According to rev-vdW-DF2, Co_4 cluster on the clean α-MoO<sub>3</sub>(010) surface (lowest form found, unreacted with the surface) (remark: the same calculation in r2SCAN+rVV10 missed its lab check; may include a change of the surface itself; an atom lies within the surface; the flat form isn't level) has a formation energy per metal atom (reference: bulk metal) of 1.16 eV, an E<sub>b</sub>/n relative to isolated gas-phase atoms (positive = bound) of 4.01 eV and a splitting energy into 2-atom + 2-atom adsorbed clusters of -0.06 eV.